Rb2NaInF6 (I4/m), +3.6% biaxial strain in the (110) plane / DFT (PBEsol) / volume 17.2 Å3/atom
trigonal NbWSSe3 (#156), under biaxial strain of +1.6% in the (0001) plane / BEEF-vdW / volume 22.9 Å3/atom
La7In (Fm-3m), +4.5% uniaxial strain along [110] / AM05 / volume 33.4 Å3/atom
monoclinic Cs3RbAu2P2 (#6) / DFT (r2SCAN) / volume 34.3 Å3/atom
trigonal Au2CrO2 (#164) / CHGNet 0.3.0 (machine-learned potential) / volume 13.8 Å3/atom
orthorhombic Hf4Ta4SiGe3 (#38) / DFT (PBEsol) / volume 17.8 Å3/atom
rhombohedral MgGeN2 (#166) / N12 / volume 9.2 Å3/atom
NaBTiO4 (I-4) / HISS / volume 12.5 Å3/atom